crystal & symmetry & system & functional & remark & result \\
\hline
ordered Hf$_{0.5}$Zr$_{0.5}$O$_{2}$ & Pc, No. 7 & (Sc$_{Hf}$ + C$_{O}$) complex, polar orthorhombic phase, Hf and Zr in alternate (001) planes, charge +1, at a 3-fold site of O, C1 symmetry, local vibrational mode: the only one, mainly a stretch of O-C & PBEsol at r2SCAN's lattice & its lab check passed, but had no case like this; the structure may be metastable in r2SCAN; the ground state's spin is unsure & harmonic wavenumber (96-site cell, one k-point) 982 cm-1 \\
clean (111) surface of iridium & - & band of the in-plane vibration of H bonded to three Ir (the higher in wavenumber of 2 such; one mode per cell) at the reacting site after the step SiHMe3 → SiMe3* + H*, 1.0 nm² cell & r2SCAN+rVV10 & such values missed their lab check in r2SCAN+rVV10; the product may have lower forms & harmonic wavenumber 745 cm-1; harmonic wavenumber with D in place of H 526 cm-1 \\
amorphous SiO$_{2}$ slab bearing 4.1 OH per square nanometer of surface & - & band of the antisymmetric C-H stretch of CH2 bonded to two C (mixed with the antisymmetric C-H stretch of CH2 bonded to C and Si; one mode per cell) at the reacting site before the step O-H* + O-Si(nPr)Cl2* → (O)2Si(nPr)Cl* + HCl (earlier: Si(nPr)Cl3 binds at O-H and loses Cl as HCl), 1.5 nm² cell & rev-vdW-DF2 & such values missed their lab check in r2SCAN+rVV10; one small patch, and a learned potential made the glass & harmonic wavenumber 2977 cm-1 \\
clean (111) surface of rhodium & - & band of the Zn-C stretch of CH2 bonded to C and Zn (one mode per cell) at the reacting site after the step ZnEt2 → ZnEt* + Et*, 1.0 nm² cell & r2SCAN+rVV10 & such values missed their lab check in r2SCAN+rVV10; the product may have lower forms & harmonic wavenumber 513 cm-1; harmonic wavenumber with D in place of H 471 cm-1 \\
bare Mo(110) & - & band of the antisymmetric deformation of CH3 bonded to three Mo (the higher in wavenumber of 2 such; one mode per cell) at the reacting site after the step Pt(MeCp)Me3 → Pt(MeCp)Me2* + Me*, 1.1 nm² cell & r2SCAN+rVV10 & such values missed their lab check in r2SCAN+rVV10; other bonds also changed, which the equation doesn't show; the product may have lower forms & harmonic wavenumber 1387 cm-1; harmonic wavenumber with D in place of H 1002 cm-1 \\
monoclinic HfO2 & P21/c & La on Hf's site next to Si on Hf's site, charge -1, C1 symmetry, local vibrational mode: the 3rd highest of 3 & r2SCAN & its lab check passed, but had no case like this; the structure may be metastable in r2SCAN; may lie within the host's longitudinal optical band & harmonic wavenumber 833 cm-1 \\
otherwise H-covered Si(110) & - & band of the bend of SiH bonded to three Si (4 modes per cell) at the reacting site after the step SiHCl3(g) → SiHCl2* + Cl* (at two bonded surface atoms (bare Ge and bare Ge)), 1.3 nm² cell & PBEsol & the product may have lower forms & harmonic wavenumber (intensity-weighted mean) 584 cm-1 \\
adsorbate-free Ge(100) with tilted dimers in a p(2×2) arrangement & - & band of the antisymmetric C-H stretch of CH3 bonded to N (the lower in wavenumber of 2 such; one mode per cell) at the reacting site after the step Hf(NEtMe)4 → Hf(NEtMe)3* + NEtMe*, 1.3 nm² cell & PBEsol & another conformer than in r2SCAN+rVV10; the product may have lower forms & harmonic wavenumber 2909 cm-1 \\
β-Si3N4(0001) with 6.0 NH2 and 6.0 NH per nm² & - & band of the twist of NH2 bonded to Hf and Si (mixed with the rock of NH2 bonded to Hf and Si; the lower in wavenumber of 2 such; one mode per cell) at the reacting site before the step N-HfCl(NH2)2* + NH3 → N-Hf(NH2)3* + HCl (earlier: HfCl4 binds at N-H and loses Cl as HCl, then NH3 replaces the grafted group's Cl with NH2, releasing HCl (twice)), 1.5 nm² cell & r2SCAN+rVV10 & such values missed their lab check in r2SCAN+rVV10 & harmonic wavenumber 940 cm-1; harmonic wavenumber with D in place of H 745 cm-1 \\
saturated AlN(10$\bar{1}$0) with one Al–OH bond per topmost Al and one N–H bond per topmost N & - & band of the C-H stretch of CH3 bonded to N (mixed with the antisymmetric C-H stretch of CH3 bonded to N; the 2nd highest in wavenumber of 3 such; one mode per cell) at the reacting site after the step O-H* + Hf(NMe2)4 → O-Hf(NMe2)3* + HNMe2, 0.9 nm² cell & r2SCAN+rVV10 & noisy force constants; the product may have lower forms & harmonic wavenumber 2952 cm-1; anharmonic wavenumber (Morse estimate) 2822 cm-1; harmonic wavenumber with D in place of H 2179 cm-1 \\
GaN & - & (P$_{N}$ + Ca$_{Ga}$) complex, charge 0, C3v symmetry, local vibrational mode: the highest of 2, 2-fold degenerate, in a phonon gap & HSE06 at r2SCAN's lattice & its lab check passed, but had no case like this & harmonic wavenumber 461 cm-1 \\
hydroxylated α-Al$_{2}$O$_{3}$(0001) surface with 15.3 bridging OH groups per nm² & - & band of the rock of CH3 bonded to N (mixed with the antisymmetric deformation of CH3 bonded to N; the highest in wavenumber of 3 such; one mode per cell) at the reacting site before the step O-H* + O-SiMe2(NMe2)* → (O)2SiMe2* + HNMe2 (earlier: SiMe2(NMe2)2 binds at O-H and loses NMe2 as HNMe2), 1.4 nm² cell & r2SCAN+rVV10 & such values missed their lab check in r2SCAN+rVV10 & harmonic wavenumber 1292 cm-1; harmonic wavenumber with D in place of H 1194 cm-1 \\